Simulation summary

HSE06 run on PbCdZn4BeIn8Se20 in I-4, tetragonal finished: calculated energy gap = 1.13 eV
HSE06 run on Li2MgSiTe4 in I-42m, tetragonal finished: calculated energy gap = 2.29 eV